(010) triclinic C₇H₇KO₆S surface (space group P1̄, #2), terminated by H over O, from the bulk band edges by HSE -> IP 7.14 eV
(110) monoclinic Ca₂SiF₈ surface (space group C2/m, #12), terminated by F over F and Si, from the bulk band edges by HSE -> IP 11.48 eV
(101̄) double perovskite La₂NiMnO₆ surface (space group P2₁/c, #14), terminated by O over O and O, from the bulk band edges by HSE -> IP 6.40 eV
(110) orthorhombic Ag₂SnTeS₂ surface (space group Cmc2₁, #36), terminated by AgSnTeS over Ag, from the bulk band edges by HSE -> IP 5.76 eV
KCu2H3Se2O10 (space group C2/m), (11-2) surface, ending in half a plane of O over O (out of HO2), KSe (out of KCuHSe2O2), O (out of HO2), half a plane of O and Cu, from the bulk band edges by r²SCAN -> IP 6.57 eV
Tl2Sn2S3 (space group C2/c), (110) surface, ending in Tl over S, from the bulk band edges by r2SCAN+rVV10 -> IP 4.46 eV
(0001) trigonal AgAsSeO₆ surface (space group P312, #149), terminated by half a plane of Ag over 3 O, from the bulk band edges by r²SCAN -> IP 5.10 eV
(112̄) monoclinic Ag₂CdSnSe₃S surface (space group Cm, #8), terminated by Se over Sn, Se and Ag, from the bulk band edges by HSE -> IP 5.78 eV
(001) orthorhombic BaSrCu₂O₄ surface (space group Amm2, #38), terminated by O over Sr, from the bulk band edges by HSE -> IP 4.47 eV
(101̄0) rhombohedral KAuF₆ surface (space group R3̄m, #166), terminated by F over 2 F and KAu, from the bulk band edges by HSE -> IP 10.85 eV
(101̄0) hexagonal ZnTe surface (space group P6₄22, #181), terminated by half a plane of Zn₂Te₂ over ZnTe, from the bulk band edges by HSE -> IP 5.34 eV [experimental value: ZnTe (F-43m): ionisation energy 5.79 eV]
Rb2KScF6 (space group I4/m), (112) surface, ending in 2 F over F, from the bulk band edges by r²SCAN -> IP 8.37 eV
(112̄0) hexagonal Ba₁₂Cl₅F₁₉ surface (space group P6̄2m, #189), terminated by Cl₂F over 2 F, from the bulk band edges by HSE -> IP 8.14 eV
(112) orthorhombic RhVO₄ surface (space group Cmcm, #63), terminated by half a plane of O over half a plane of O and O, from the bulk band edges by HSE -> IP 8.03 eV
(110) orthorhombic TiGeO₄ surface (space group Cmmm, #65), terminated by O over Ge, from the bulk band edges by r²SCAN -> IP 8.54 eV
(010) orthorhombic HfTiO₄ surface (space group Cmmm, #65), terminated by O over HfTiO₂, from the bulk band edges by r²SCAN -> IP 7.46 eV